Task: estimate the hybrid DFT (HSE06) result for the (11-20) surface of TiSi3C4 (space group P3m1) (7.8 Å film).
Answer: computed smallest valence-to-conduction band gap at the same k-point 1.530 eV

Task: estimate the hybrid DFT (HSE06) result for the (11-20) surface of Zn3GeO4 (space group R3m) (8.5 Å film).
Answer: electron affinity χ 4.07 eV

Task: estimate the DFT-LDA result for a neutral V$_\text{Nb}$ center in Nb$_3$CN$_2$ (space group R32, #155) (supercell size: 24 atoms).
Answer: mean radial displacement of the defect's first coordination shell (positive outward) 0.127 Å and max. displacement of host atoms 0.142 Å

Q: What does PBE+D3(BJ) give for a free-standing 2D crystal of NbS$_2$Cl$_2$ (space group C2/m, #12) (2 ML)?
A: The cleaving energy is 0.29 J/m².

Task: estimate the hybrid DFT (HSE06) result for a (11-20) slab of Zn$_2$CaP$_2$ (space group P-3m1, #164) (6.0 Å slab).
Answer: computed smallest valence-to-conduction band gap at the same k-point 1.585 eV

Task: estimate the rev-vdW-DF2 result for a Nb$_\text{Mo}$ center in 2H-MoSe$_2$ (+3.6% (0001) epitaxial strain, dopant fraction 1/8).
Answer: computed maximum gap around the Fermi energy 0.402 eV and computed gap between the highest occupied and lowest unoccupied levels 0.000 eV
As measured, undoped MoSe2 (2H, P63/mmc) has a band gap of 1.1 eV (bulk, indirect).

Task: estimate the DFT-LDA result for a free-standing 2D crystal of MoSeTe (space group R3m, #160) (2 ML).
Answer: computed E$_{gap}$ 0.69 eV

Q: What does rev-vdW-DF2 give for a Se$_\text{As}$ center in InGaAsSb (space group R3m, #160) (site fraction 1/7) (remark: doubtful: it includes the strain energy of another functional's geometry)?
A: The ΔE$_{sub}$ is -0.19 eV.

Task: estimate the optB86b-vdW result for the (100) surface of AgAl5 (space group C2/m) (21.0 Å film) (remark: doubtful: it includes the strain energy of another functional's geometry).
Answer: surface energy per unit area 0.98 J/m²

Task: estimate the DFT (PBEsol) result for the (001) surface of ZrSi2 (space group Fddd) (4.5 Å film).
Answer: workfunction 3.69 eV
As measured, ZrSi2 (Cmcm) has a work function of 4.1 eV.

Q: What does rev-vdW-DF2 give for a sheet of r-BN (space group R3m) (4 layers) (remark: doubtful)?
A: The ionisation energy is 5.62 eV.

Task: estimate the DFT-LDA result for a Cu$_\text{Ir}$ center in C15 Ir$_2$Y (space group Fd-3m, #227) (site fraction 1/16).
Answer: density of states N(E) averaged over approximately E$_F$ ± 0.4 eV 0.694 states/eV per atom

Q: What does PBE+D3 give for a (110) slab of β-SiC (H-terminated 9.3 Å slab)?
A: The ionisation energy is 5.09 eV.

Q: What does PBE+D3(BJ) give for a free-standing 2D crystal of As$_2$Se$_3$ (space group R-3m, #166) (3 ML)?
A: The ionisation energy is 5.07 eV.

Task: estimate the PET-OMat-S (machine-learned potential) result for a neutral Vac$_\text{V}$ center in VTiGe$_2$Si$_2$ (space group F222, #22) (supercell size: 36 atoms, reference: pure elements).
Answer: formation energy E$_f$ 2.79 eV

Q: What does HSE06@PBE give for a (10-10) slab of wurtzite ZnSe (space group P6$_3$mc, #186) (7.0 Å slab)?
A: The ionisation energy is 6.41 eV.
In experiments on ZnSe (F-43m), the ionisation energy is 6.7 eV (approximate value).

Q: What does DFT (r2SCAN) give for Ba2F2BrI (space group P4mm)?
A: The static k value is 8.8.

Task: estimate the DFT (PBEsol) result for Bi substituting for Sb in AuSb2 (space group Pa-3) (6.25% Bi).
Answer: density of states N(E) averaged over approximately E$_F$ ± 0.4 eV 0.411 states/eV per atom

Q: What does DFT (PBEsol) give for a neutral Mo$_\text{Ta}$ center in Mo$_3$TaN$_4$ (space group P-6m2, #187) (supercell size: 32 atoms)?
A: The density of states N(E) averaged over approximately E$_F$ ± 0.4 eV is 0.364 states/eV per atom.

Q: What does DFT (PBEsol) give for a B$_\text{C}$ center (next to 2 Hf and 4 Ta) in Ta$_2$Hf$_3$C$_5$ (space group Immm, #71) (10% B doping)?
A: The density of states N(E) averaged over approximately E$_F$ ± 0.4 eV is 0.236 states/eV per atom.

Task: estimate the PBE+D3(BJ) result for a free-standing 2D crystal of ordered HfTe$_{1.5}$S$_{1.5}$ (space group Pm, #6) (3 ML).
Answer: average nearest-neighbour interatomic distance 2.615 Å, separation of the outermost nuclei along the surface normal 25.91 Å and average interlayer spacing 9.563 Å

Task: estimate the DFT (PBEsol) result for LiVOS (space group R3m).
Answer: E$_{form}$ -1.64 eV atom⁻¹

Q: What does DFT (PBEsol) give for a neutral B$_\text{i}$ center in ZrN (space group P6$_3$/mmc, #194) (in the nitrogen-rich limit, using a cell of 36 atoms)?
A: The formation energy E$_f$ is 4.58 eV.

Q: What does SCAN give for a Ni$_\text{Co}$ center in Al$_2$AgCo (space group P4/mmm, #123) ((001) biaxial strain ε$_∥$ = -3% (ordered-cell indexing), 25% Ni)?
A: The density of states N(E) averaged over approximately E$_F$ ± 0.4 eV is 0.275 states/eV per atom, the spin polarisation near the Fermi level is 7.20 % and the maximum site-projected spin moment is 0.747 μ_B.